gaseous CBr was studied in PBE0-D3(BJ), where its C-Br distance (centre to ligand) equals 1.812 Å, its intrinsic atomic orbital charge on the central C equals -0.24 e and its Bader charge on the central C equals -0.01 e.

Within ωB97X-D3(BJ), gaseous CBr2I (name: dibromoiodomethyl radical) is found to have a C-Br distance (center to ligand) of 1.852 Å, a C-I distance of 2.042 Å, a Br-C-Br angle of 118 degrees and a Br-C-I angle of 119 degrees.

gaseous BrCN⁻ (doublet, anion of: cyanogen bromide) was studied in ωB97X-D3(BJ), where its C-Br distance equals 2.500 Å, its C-N distance equals 1.163 Å and its Br-C-N angle equals 178 degrees.

Within ωB97X-D3(BJ), gaseous CBr3 (name: tribromomethyl radical) is found to have a C-Br distance (center to ligand) of 1.854 Å and a Br-C-Br angle of 118 degrees.

Within ωB97X-D3(BJ), the reactant complex of the gas-phase reaction MoO2Br2 + Si(OCH3)(OSiH3)3 → MoO2(OSi(OSiH3)3)Br + CH3Br (singlet; second reactant: a molecular model of a methoxy group; surface modeled: silica) is found to have a C-Br distance (bond that the reaction forms) of 3.42 Å and a C-Br Mayer bond order (bond that the reaction forms) of 0.00.